Simulation summary

Within PBE0-D3(BJ)//ωB97X-D3(BJ), Rh(NH2)(g) + e⁻ → Rh(g) + NH2⁻(g) (remark: not checked against measurements; a ground state's spin is unsure; an atom's spin-orbit lowering may be too small) is found to have a 0 K thermochemical limit for the reaction of 1.96 eV.

Within CCSD(T)//ωB97X-D3(BJ), dissociative electron attachment to gas-phase P(NH2)3 forming NH2⁻ and P(NH2)2 (remark: not checked against measurements) is found to have a 0 K thermochemical limit for the reaction of 2.79 eV.